Simulation summary

## Bi2O2S [I4/mmm], (101) surface, 11.1 Å film
HSE06@PBE results
calculated minimum direct energy gap: 2.523 eV

## (11-20)-oriented Mg2ZnO3 surface [P-3m1], slab thickness = 7.5 Å
PBEsol results
average nearest-neighbor distance: 2.036 Å
extent of the slab's atomic coordinates along the surface normal: 5.911 Å
smallest interatomic separation: 1.985 Å

## Ge3Si5 [Pmm2], Ga replacing Ge (site 1 of 3), on 1 of 12 sublattice sites
PET-OMAD-S (machine-learned potential) results
substitutional energy: 0.15 eV

## (100)-oriented orthorhombic CaZrO3 surface, slab thickness = 5.8 Å
PBE results
E_vac − E_VBM: 5.57 eV

## (110)-oriented In2PAs surface [I-42d], slab thickness = 17.2 Å
PBE results
EA: 4.41 eV

## KLaAl8 [C2/m], neutral Al vacancy (site 1 of 4), 30-atom supercell, referenced to the pure elements
PET-OMAD-S (machine-learned potential) results
formation energy E_f: 0.69 eV

## Al4InAs3Sb2 [Cm]
r2SCAN0 results
calculated bandgap energy: 2.67 eV

## PbSiGe2 [P-4m2], Sb replacing Si, on 1 of 8 sublattice sites
PBEsol results
substitutional energy: 0.36 eV

## BiSb3Se2Te4 [Cm], sheet, 2 layers
HSE06 results
remark: doubtful
E_vac − E_VBM: 5.08 eV

## antiperovskite Ni3GaN
LDA results
mean density of states in a window of roughly ±0.4 eV centred on EF: 0.551 states/eV per atom

## Bi3SbTe6 [Pm]
GLLB-SC results
conduction-band effective mass: 0.13 m₀

## GeSi3C3Sn [P3m1]
PBE results
V/N: 14.3 Å3/atom

## FeNi4 [C2/m]
optB88-vdW results
magnetic moment per atom: 1.02 Bohr magnetons per atom
expt.: Ni0.8Fe0.2 (alloy, Fm-3m): saturation moment per atom = 1 μB

## BiNbC2 [R3m], free-standing 2D crystal, 1-layer-thick film
PBE+D3(BJ) results
cleavage energy Ecl: 0.51 J/m^2

## In4Sb3As [P-43m], neutral interstitial Cu atom, 32-atom supercell, referenced to the pure elements
PET-OMAD-S (machine-learned potential) results
formation energy E_f: 0.86 eV

## Zr3CN [R3c], neutral interstitial O atom, 30-atom supercell, referenced to the pure elements
LDA results
remark: doubtful: it includes the strain energy of another functional's geometry
formation energy E_f: -6.04 eV

## (010)-oriented SiGeO4 surface [Cmmm], slab thickness = 15.5 Å
PBE results
average nearest-neighbor distance: 1.823 Å
extent of the slab's atomic coordinates along the surface normal: 14.81 Å
smallest interatomic separation: 1.718 Å

## Mn2FeCoPd2Ni10 [I4/mmm]
PBE results
remark: doubtful: it includes the strain energy of another functional's geometry
energy relative to the composition-weighted average of MnFePdNi5 and MnCoPdNi5 in their P4/mmm forms: 0.637 meV per atom

## Mg4ZnO5 [R-3m], neutral Mg vacancy (site 1 of 2), 40-atom supercell, referenced to the pure elements
r2SCAN results
formation energy E_f: 8.42 eV

## HgZnSeTe [R3m], In replacing Zn, on 1 of 7 sublattice sites
PBE results
calculated HOMO-LUMO gap: 0.000 eV

## (110)-oriented InAs surface, slab thickness = 17.2 Å
AM05 results
remark: doubtful: it includes the strain energy of another functional's geometry
specific surface energy: 0.47 J/m^2
expt.: surface energy = 0.43 J/m² (single crystal, (110) face, indentation)

## (110)-oriented tetragonal SnP surface, slab thickness = 8.1 Å
WC results
remark: doubtful
mean density of states in a window of roughly ±0.2 eV centred on EF: 0.567 states/eV per atom

## In8TeSSe6 [P3m1], neutral S-on-Se antisite (site 4 of 6), 48-site supercell
PBEsol0 results
calculated max. energy gap near EF: 1.555 eV
calculated HOMO-LUMO gap: 1.555 eV

## SnSiC2 [P3m1]
PBEsol results
calculated max. energy gap near EF: 0.674 eV
calculated HOMO-LUMO gap: 0.674 eV